First-principles data

Q: What does r2SCAN ΔSCF on r2SCAN+rVV10 geometries give for an N atom (in C6H15HfN2; bonded to 2 C and Hf, and to Hf of the surface; N-C 1.47 to 1.49 Å, N-Hf 2.16 Å, N-surface Hf 2.49 Å) of the adsorbed product of the step O-Hf(NEtMe)3* → O-Hf(NEtMe)(NMeCHMe)* + HNEtMe (earlier: Hf(NEtMe)4 binds at O-H and loses NEtMe as HNEtMe) on hydroxylated m-HfO2(-111) with terminal and bridging OH coverages of 2.3 and 2.3 nm⁻² (adsorption density 0.76 nm⁻²) (remark: not checked against measurements; the product may have lower forms)?
A: The binding-energy offset of the N 1s photoemission line from that of N bonded to one Hf and 2 C in Hf(NMeEt)4 gas is 0.48 eV, the initial-state N 1s binding energy shift with respect to N bound to 2 C and Hf in gaseous TEMAH is 1.47 eV and the N 1s core-level shift (final-state part only) vs. N bonded to 2 C and Hf in gas-phase tetrakis(ethylmethylamino)hafnium is -0.99 eV.

Task: estimate the HSE06 ΔSCF on r2SCAN geometries result for Si on N's site next to interstitial O in beta-Si3N4 [P63/m] (charge -1, on the N site with 3 Si at 1.73 to 1.74 Å, atom: N with 3 Si at 1.68 to 1.81 Å, 2.5 Å from the defect) (remark: such values missed their lab check).
Answer: N 1s core-level shift relative to the same site in the perfect crystal -1.19 eV and N 1s core-level shift with respect to the site-averaged pristine bulk value -1.09 eV

Task: estimate the PBEsol ΔSCF on r2SCAN+rVV10 geometries result for an N atom (in a molecule with no bond to the surface; bonded to 2 C and Si; accepting an H bond from O) of intact adsorbed SiH3(NiPr2) on hydroxylated α-cristobalite SiO2(101) (single silanols, 4.9 OH/nm²) (adsorption density 0.61 nm⁻²) (remark: not checked against measurements).
Answer: ΔEB(N 1s) relative to gaseous SiH3(NiPr2) (reference N bound to 2 C and Si) 0.47 eV

Q: What does RPBE ΔSCF on r2SCAN+rVV10 geometries give for an N atom (in C2H6N; bonded to 2 C, and to 2 Ru of the surface) of the adsorbed product of the step Ti(NMe2)4 → Ti(NMe2)3* + NMe2* on Ru(0001) with a quarter monolayer of atomic oxygen adsorbed at hcp hollows in a (2×2) arrangement (adsorption density 0.99 nm⁻²) (remark: not checked against measurements; the product may have lower forms)?
A: The N 1s binding energy shift with respect to N bound to 2 C and one Ti in gas-phase TDMAT (work function of the adsorbate-free surface added) is 0.95 eV.

Task: estimate the PBEsol ΔSCF on r2SCAN+rVV10 geometries result for an N atom (bonded to N and C, and to Si of the surface) of intact adsorbed benzotriazole on clean Si(100)-p(2×2) surface with asymmetric dimers (adsorption density 0.85 nm⁻²) (remark: not checked against measurements; less sure, as electrons probably drifted into a level that the hole pulls down).
Answer: core-level N 1s binding-energy shift (relative to N bonded to N and C in gaseous benzotriazole) 0.80 eV